{"compound": "4H-CdBr2(0001) [4H polytype]/InSe(0001) [P-6m2] interface", "method": "r²SCAN+rVV10 with HSE06 band edges", "VBM of CdBr2 relative to InSe [eV]": -2.24, "CBM of CdBr2 relative to InSe [eV]": 0.549}
{"compound": "Ga4Ti7O20", "space_group": "C2/m", "method": "DFT-r2SCAN", "density [g/cm3]": 4.68, "E_hull (compound itself excluded from the hull) [meV/atom]": 11, "cohesion energy [eV/atom]": 6.17}
{"compound": "InHfTe", "space_group": "P4/nmm, tetragonal", "method": "DFT-r2SCAN", "mean atomic volume [Å³/atom]": 23.8}
{"compound": "rock salt-structured LiF(001) covered by Pd(001)", "method": "r²SCAN+rVV10", "remark": "this method failed a lab check: a work of adhesion's change between two substrates", "interfacial work of separation [J m-2]": 0.490, "metal–substrate work of adhesion Wa (not exceeding 2σ_metal) [J m-2]": 0.494, "Young–Dupré contact angle [°]": 140}